Calculated properties

gas-phase DI channel e⁻ + MoBr<sub>5</sub> → 2e⁻ + MoBr<sub>4</sub>⁺ + Br by CCSD(T)//ωB97X-D3(BJ) (remark: not checked against measurements; some of this molecule's thresholds have a large triples correction) -> thermochemical threshold energy at 0 K 9.64 eV
the gas-phase dissociative electron attachment e⁻ + InMe2(CH2Ph) → InMe(CH2Ph) + CH3⁻ by B2GP-PLYP-D3(BJ)//ωB97X-D3(BJ) (remark: not checked against measurements) -> thermochemical threshold energy at 0 K 2.62 eV
reaction AlCl2(OCH2CF3)(g) + e⁻ → AlCl(OCH2CF3)⁺(g, rearranged) + Cl⁻(g) + e⁻ by ωB97M-V//ωB97X-D3(BJ) (remark: not checked against measurements) -> thermochemical threshold energy at 0 K 8.13 eV
fragmentation of gaseous In(OAc)<sub>2</sub> into In(OAc) and OAc⁻ upon electron capture by ωB97M-V//ωB97X-D3(BJ) (remark: not checked against measurements) -> thermochemical threshold energy at 0 K -1.05 eV